1. Ga₄HgSb₄Te in R3m, point defect Bi(Sb) (site 3 of 4), 1 in 16: r²SCAN+D3(BJ)-ATM+SOC (remark: doubtful: it includes the strain energy of another functional's geometry) substitution energy 0.51 eV
2. Ag₃HfS₄ in P4̄3m, hafnium-site vanadium, 1 in 4: GGA-PBEsol density of states within about 0.4 eV of the Fermi level 0.593 states/eV per atom
3. Sr₅Ge₂Si in I4/mcm, point defect Ga(Si), 1 in 4: PET-OMAD-S (machine-learned potential) substitution energy 0.33 eV
4. NiMg₅O₆ in C2/m: r²SCAN largest spin moment on one atom 1.642 μB